First-principles data

[GGA-PBE] monoclinic ordered Hf0.5Ti0.5O2(001) surface (P21), 10.1-Å-thick slab: E_vac − E_CBM = 1.8 eV
[HSE06@PBE] vacancy-ordered double perovskite Cs2PtBr6(110) surface, 7.5-Å-thick slab: E_vac − E_CBM = 4.5 eV